First-principles data

[r2SCAN] Mg-doped Σ9 (114)[11̄0] symmetric tilt grain boundary in bcc Mo, Mo substitutional site, 2.6 Å off the boundary plane, 1 solute/0.84 nm² (remark: this method missed its lab check): segregation energy from a substitutional site in bulk Mo (negative if bound) = -0.02 eV